First-principles data

| Formula | System | Functional | Remark | Result |
|---|---|---|---|---|
| gas-phase reaction AlCpI2 → AlCp + I2 | - | PBE0-D3(BJ) | not checked against measurements | heat of reaction, ΔH, at 298 K 308.4 kJ/mol; ΔS_rxn (298 K, 1 bar) 127 J/(mol K) |
| gas-phase reaction Zn(OiPr)2 + H2S → Zn(OiPr)(SH) + iPrOH | - | ωB97M-V//PBE0-D3(BJ) | not checked against measurements | ΔrH(298 K) -56.1 kJ/mol; ΔG_rxn at 298 K and 1 bar -67 kJ/mol; ΔG_rxn at 500 K and 1 bar -76 kJ/mol; ΔG_rxn at 700 K and 1 bar -86 kJ/mol |
| gas-phase reaction YCp3 + H2O → YCp2(OH) + CpH | - | ωB97M-V//PBE0-D3(BJ) | not checked against measurements | ΔrH(298 K) 24.3 kJ/mol; ΔG_rxn at 298 K and 1 bar 3 kJ/mol; ΔG_rxn at 500 K and 1 bar -11 kJ/mol; ΔG_rxn at 700 K and 1 bar -26 kJ/mol |
| gas-phase reaction CH3C(O)OH + SiF(OSiH3)3 → HF + Si(OSiH3)3(OC(O)(CH3)) | second reactant: a molecular model of a fluoride; surface modeled: silica | PBE0-D3(BJ)//ωB97X-D3(BJ) | not checked against measurements | reaction enthalpy ΔHr (298 K) 38.5 kJ/mol |